Calculated properties

According to BEEF-vdW, Hf2P2TeSe (Imm2) has a formation energy of -0.89 eV per atom.

At the HSE06 level, CdHfO₃ (R3̄) shows a calculated smallest direct gap of 4.721 eV.

At the PBEsol level, In₂B₂P₃Sb (R3m) shows a volume of 19.8 Å³ per atom.

According to MS0, LaAuInGa₂ (Imm2) has a formation energy of -0.73 eV per atom.

At the rVV10 level, HfSe2I2 (C2/m) shows a formation energy of -1.00 eV per atom.

According to r2SCAN+rVV10, Ti₃VCr₂N₆ (C2/m) has a formation energy of -1.50 eV per atom.

According to PBEsol, Mg2Ir2Al (Immm) has a bulk modulus of 124 GPa.

At the HSE06 level, B2 NiAl (Pm-3m) (+4.5% shear strain between [001] and [110]) (remark: without LO-TO splitting) shows a highest zone-center phonon frequency of 323 cm⁻¹.

At the vdW-DF-cx level, Cd₂PbS₃ (P6₃mc) shows a calculated smallest direct gap of 1.675 eV.

According to r2SCAN, Ca₃SeO₆ (R3̄) has a calculated smallest direct gap of 3.881 eV.

At the r2SCAN level, CaCrF₆ (R3̄) shows a formation energy of -3.33 eV per atom.

According to PBEsol+DMFT, Cr2W (Fmmm) has a largest lasting moment of a d shell in the paramagnet of 0.091 μB, a largest instantaneous moment of a d shell of 1.899 μB and a mass enhancement of the quasiparticles of 1.189.

According to PBEsol, Ca₂HgZnSe₄ (R3m) has a formation energy of -1.02 eV per atom.

At the r2SCAN level, WCuIrRh (I4̄m2) shows a formation energy of -0.19 eV per atom.

According to r2SCAN, LaIr3Rh2 (P6/mmm) has a density of states within about 0.2 eV of the Fermi level of 1.150 states/eV per atom, a Drude plasma energy (mean over directions) of 5.223 eV, a Drude plasma energy (in the basal plane) of 5.002 eV, a Drude plasma energy (along c) of 5.639 eV, a resistivity times mean free path, ρλ (mean over directions) of 7.927 10⁻¹⁶ Ω m² and a resistivity times mean free path, ρλ (in the basal plane) of 8.906 10⁻¹⁶ Ω m².

At the HSEsol level, PtNi₂Si₄ (R3̄m) (pressure: 9 GPa) shows a density of states within about 0.2 eV of the Fermi level of 0.198 states/eV per atom.

At the r2SCAN level, In₂Ga₂Se₃S (Pm) shows a hole mass (harmonic mean over directions) of 0.654 m_e, a highest zone-centre vibration of the computed cell of 395.7 cm⁻¹ and an energy of mixing from InGaS2 and InGaSe2 in the P21/m structure of -0.674 meV/atom.

At the LDA level, YCuRh₂C (P4/mmm) (remark: doubtful: it includes the strain energy of another functional's geometry) shows a formation energy of -0.22 eV per atom.

At the HSE06 level, Sc₄Zn₃CuSn₄ (Imm2) shows a calculated band gap of 0.00 eV.

At the PBEsol on HSE06 bands + spin-orbit coupling level, BaCaTe₂ (R3m) shows an electron mobility at 300 K (mean over directions) of 39.76 cm²/(V s), an electron mobility at 300 K (in the basal plane) of 42.74 cm²/(V s), an electron mobility at 300 K (along c) of 33.79 cm²/(V s), a hole mobility at 300 K (mean over directions) of 51.46 cm²/(V s), a hole mobility at 300 K (in the basal plane) of 32.98 cm²/(V s) and a hole mobility at 300 K (along c) of 88.41 cm²/(V s).

According to PBEsol, Rb₃NaLiI₅ (Imm2) has a transverse speed of sound in a polycrystal of 1.300 km/s and an elastic Debye temperature of 127.8 K.

At the r2SCAN level, Cu₂Al₂S₃Te (C2) shows a lattice constant a of 12.07 Å, a lattice constant b of 5.477 Å, a lattice constant c of 5.486 Å, a density of 4.127 g/cm³, a mean distance to the nearest neighbour of 2.323 Å and a β of the conventional cell of 116.1 °.

According to HSE06, BaAu2SiSe4 (I222) has a mean electron effective mass of 0.27 electron masses.

At the HSE06 level, TaRhNi (P6₃/mmc) shows a calculated band gap of 0.00 eV.

At the MACE-MPA-0 (machine-learned potential) level, Ba2AuO3 (Immm) shows a shear modulus (Hill average) of 31.20 GPa, a Young's modulus (Hill average) of 81.44 GPa, a Poisson's ratio (Hill average) of 0.305, a longitudinal speed of sound in a polycrystal of 3.835 km/s, a transverse speed of sound in a polycrystal of 2.031 km/s and an elastic Debye temperature of 253.2 K.

According to HSE06, SnHg₂ZnTe₄ (R3m) has a formation energy of -0.26 eV per atom.

According to r2SCAN, MoMn₂Al (Fm3̄m) (remark: doubtful) has a lowest optical phonon at the zone centre (negative if imaginary) of 176.2 cm⁻¹.

According to r2SCAN+SOC, TiWMo₂Si₈ (Pmmm) has a volume of 13.5 Å³ per atom.

At the r2SCAN level, WTiCN (R3m) (pressure: 7.5 GPa) (remark: without LO-TO splitting) shows a highest zone-center phonon frequency of 722 cm⁻¹.

According to PBEsol, MgSc₃Ru₂ (P4/mmm) has a resistivity times mean free path, ρλ (along c) of 11.34 10⁻¹⁶ Ω m².

At the HSE06 level, Rb₂MoCl₄Br₂ (I4/mmm) shows a volume of 31.7 Å³ per atom.

According to GW (G₀W₀@r2SCAN), IO2F (Cc) (+1% biaxial strain in the (010) plane) has a calculated smallest direct gap of 4.041 eV.